O vacancy near the Si(001)/SiO2 boundary (model no. 2), 0.3 Å into the amorphous SiO2 from interface 1, total charge 0, reaction: Si-Si + H2O → Si-OH + H-Si | r²SCAN + transition-state theory with a kT/h prefactor (remark: one path at one site in one model; the bonds that change differ from those named; not checked against measurements) | log10 of the forward rate constant (s⁻¹) from the ZPE-corrected barrier at 125 °C 10.6 | log10 of the forward rate constant (s⁻¹) from the ZPE-corrected barrier at 400 °C 11.8 | zero-point-corrected log10 of the reverse reaction rate in s⁻¹ at 125 °C -11.5 | zero-point-corrected log10 of the reverse reaction rate in s⁻¹ at 400 °C -1.3
O vacancy near the interface of SiO2 on both polar faces of 4H-SiC, 0.4 Å into the amorphous SiO2 from interface 2, the C face, (000-1), of 4H-SiC against SiO2, total charge 0, reaction: Si-C + H2 → Si-H + H-C | r²SCAN+rVV10 + transition-state theory with a kT/h prefactor (remark: one path at one site in one model; not checked against measurements) | log10 of the forward rate constant (s⁻¹) from the ZPE-corrected barrier at 125 °C 3.0 | log10 of the forward rate constant (s⁻¹) from the ZPE-corrected barrier at 400 °C 7.3 | zero-point-corrected log10 of the reverse reaction rate in s⁻¹ at 125 °C -19.4 | zero-point-corrected log10 of the reverse reaction rate in s⁻¹ at 400 °C -6.0